formula  space group  system  functional  remark  result
InRh2Ta2  -  film with its surfaces parallel to the (001) planes, ≈8-Å-thick layer with the outermost Ta substituted by Mo, indices in the ordered crystal's lattice basis  GGA-PBEsol  -  N(E) within ~0.2 eV of EF 1.360 states/eV per atom
(100) tetragonal FeRuLaSi2 surface  I-4m2, no. 119  film thickness 4.1 Å  PBEsol+SOC  -  N(E) within ~0.2 eV of EF 0.722 states/eV per atom; largest atomic spin magnetic moment 1.499 μB; maximum absolute site-resolved orbital moment m_orb 0.051 μB
(11-20) rhombohedral SnAu2Sb surface  R-3m, no. 166  film thickness 14.2 Å  r²SCAN  -  N(E) within ~0.2 eV of EF 0.470 states/eV per atom
ScHfIrPd  F-43m  (110) surface, 4.6 Å film  r²SCAN  -  N(E) within ~0.2 eV of EF 0.713 states/eV per atom
(110) monoclinic NiLa2 surface  C2/m, no. 12  film thickness 3.5 Å  r²SCAN  -  N(E) within ~0.2 eV of EF 1.012 states/eV per atom
(101) tetragonal Ru2LaP2 surface  I4/mmm, no. 139  film thickness 11.3 Å  GGA-PBEsol  -  N(E) within ~0.2 eV of EF 0.712 states/eV per atom
(001) monoclinic RhV4 surface  C2/m, no. 12  film thickness 13.1 Å  HSE  -  N(E) within ~0.2 eV of EF 0.660 states/eV per atom
monoclinic Ti2CoS4  C2/m, no. 12  -  GGA-PBEsol  -  N(E) within ~0.2 eV of EF 0.573 states/eV per atom
Mg3Pt7  -  (100) film, about 14 Å thick ({110} on the underlying cubic axes)  MS1  -  N(E) within ~0.2 eV of EF 0.640 states/eV per atom
(100) tetragonal Au5MgSr surface  I-4m2, no. 119  film thickness 3.6 Å  GGA-PBEsol  doubtful  N(E) within ~0.2 eV of EF 0.392 states/eV per atom
tetragonal Au4Er  I4/m, no. 87  -  GGA-PBEsol  -  N(E) within ~0.2 eV of EF 1.639 states/eV per atom; spin polarization near the Fermi level -81.65 %; largest atomic spin magnetic moment 2.608 μB
(100) monoclinic Y5CS5 surface  C2/m, no. 12  film thickness 5.7 Å  HSE  -  N(E) within ~0.2 eV of EF 0.194 states/eV per atom
HfZrAg2  P4mm  (110) surface, 12.1 Å film  GGA-PBEsol  -  N(E) within ~0.2 eV of EF 0.690 states/eV per atom
orthorhombic CoPTe  Pmn2_1, no. 31  -  LDA  -  N(E) within ~0.2 eV of EF 0.219 states/eV per atom
(001) rock-salt ScAs surface  -  film thickness 13.5 Å  r²SCAN  -  N(E) within ~0.2 eV of EF 0.088 states/eV per atom
Sc3Rh2PdGa3  P-62m  (10-10) surface, 6.2 Å film  r²SCAN  doubtful  N(E) within ~0.2 eV of EF 0.649 states/eV per atom
(001) tetragonal Au2Ta3 surface  I4/mmm, no. 139  film thickness 15.2 Å  HSE  -  N(E) within ~0.2 eV of EF 0.607 states/eV per atom
(110) tetragonal Au5ScY4 surface  P4/mmm, no. 123  film thickness 9.9 Å  GGA-PBEsol  doubtful  N(E) within ~0.2 eV of EF 0.930 states/eV per atom
CrIr5  P4/mmm  -  EV93  -  N(E) within ~0.2 eV of EF 0.934 states/eV per atom
RuNb2Te4  -  film with its surfaces parallel to the (110) planes, ≈11-Å-thick layer with the outermost Te substituted by Se, indices in the ordered crystal's lattice basis  SCAN+rVV10  -  N(E) within ~0.2 eV of EF 0.357 states/eV per atom
cubic SnNiPdTi  F-43m, no. 216  -  LDA  -  N(E) within ~0.2 eV of EF 0.666 states/eV per atom; mean Fermi velocity ⟨vF⟩ 3.097 10⁵ m/s
trigonal MnSbTe  P3m1, no. 156  two-dimensional crystal, 3-layer stack  LDA  -  N(E) within ~0.2 eV of EF 0.608 states/eV per atom; spin polarization near the Fermi level -4.07 %; largest atomic spin magnetic moment 2.909 μB
La3Pd6Zn2Al  -  (10-10) film, about 10 Å thick (on the ordered crystal's own axes), with Y for the outermost La  GGA-PBEsol  doubtful: the cells may differ in a second way, such as a distortion that only some of them made, so their differences needn't come from the stated change  N(E) within ~0.2 eV of EF 0.466 states/eV per atom
Ru2NiCu  P4/mmm  (110) surface, 5.4 Å film  r2SCAN+rVV10  -  N(E) within ~0.2 eV of EF 1.484 states/eV per atom